DFT results

1. ThCu2P2 (thorium copper phosphide) in P-3m1, #164, (11-20) face, 4.0 Å thin film: HSE12s electron affinity 2.72 eV
2. GaAlSb2 (gallium aluminum antimonide) in I-42d, #122, (110) face, 17.4 Å thin film: MS0 calculated minimum direct energy gap 1.174 eV
3. Ta-Fe-Sn compound Ta2Fe3Sn in P63/mmc, #194: GGA-PBEsol electronic density of states near the Fermi level (within about 0.4 eV) 1.006 states/eV per atom, electron spin polarization in an energy window around EF 3.02 %, highest spin magnetic moment among all atomic sites 1.570 μB
4. Au-Ag-Sn compound Au5Ag6Sn in Immm, #71: v2-sregTM electronic density of states near the Fermi level (within about 0.4 eV) 0.285 states/eV per atom
5. Ga6NP5 in P3m1, #156, neutral phosphorus vacancy (site 3 of 5), 48-atom supercell: PBEsol+D3(BJ) (remark: doubtful: the moment doesn't fit the electron count, so bands are partly filled on this k-mesh) calculated electronic gap between occupied and empty levels 0.000 eV
6. Ba2PtPdGa6 in R-3m: r²SCAN lattice constant a 6.583 Å, lattice constant c 17.91 Å, mass density 7.369 g/cm³, average nearest-neighbor distance 2.689 Å, closest atom–atom distance 2.462 Å
7. Zr-Pd-In compound Zr12PdIn3 in P4/mmm, #123: r2SCAN+SOC electronic density of states near the Fermi level (within about 0.4 eV) 0.979 states/eV per atom
8. Zr-Fe-Pt compound Zr5FePt2 in Pbam, #55, (100) face, 10.7 Å thin film: r²SCAN average nearest-neighbor distance 2.524 Å, slab thickness between the outermost nuclei 9.567 Å, closest atom–atom distance 2.235 Å
9. LaCoN3 (lanthanum cobalt nitride) in P-1, #2: GGA-PBEsol heat of formation -0.63 eV/atom
10. BaSrAg2Sb2Se6 in Pm, #6: GGA-PBEsol bulk modulus B 41 GPa
11. Zr5AlSn2 in C2/c, neutral Al vacancy, 32-atom cell, from the pure elements: SG4 (remark: doubtful: it includes the strain energy of another functional's geometry) E_f 3.75 eV
12. CdHg3Zn2S6 (cadmium mercury zinc sulfide) in P3m1, #156, neutral sulfur vacancy (site 1 of 6), 36-atom supercell: optB88-vdW calculated maximum bandgap in the neighbourhood of the Fermi energy 0.559 eV, calculated electronic gap between occupied and empty levels 0.559 eV